{"formula": "K₂ZnGeSe₄", "sg": "P4/nbm, #125", "xc": "HSE06", "calculated smallest direct gap [eV]": 2.458}
{"formula": "Mg₂Zn₃S₂Se₃", "sg": "Imm2, #44", "case": "+2% equibiaxial strain in (010)", "xc": "vdW-DF2", "calculated smallest direct gap [eV]": 1.702}
{"formula": "Cs₂NiTe₂", "sg": "C2/m, #12", "xc": "DD-r²SCANH", "calculated smallest direct gap [eV]": 2.237}
{"formula": "S", "sg": "Pnnm", "case": "+1.6% biaxial strain in the (010) plane", "xc": "evGW0@r²SCAN", "calculated smallest direct gap [eV]": 4.065}